DFT results

fluorinated bixbyite In2O3(111), with 10.1 F per nm², surface In atom (bonded to 3 F and 3 O; 1.8 Å below the surface's top heavy atom) by r2SCAN+rVV10 (remark: one of several forms of this termination) -> shortest bond length In-F 1.96 Å, longest bond length In-F 2.28 Å, shortest bond length In-O 2.12 Å, longest bond length In-O 2.32 Å